First-principles data

PBEsol gives Nb replacing Ti (NbTi) in titanium monosilicide (Cmmm) (x_Nb = 12.5%) a mean density of states in a window of roughly ±0.4 eV centred on EF of 0.596 states/eV per atom.

SCAN predicts that Ta substituting for Ti (8-fold site) in Ti7Nb3Si6 (P-62m) (14.3% Ta) has a mean density of states in a window of roughly ±0.4 eV centred on EF of 0.758 states/eV per atom.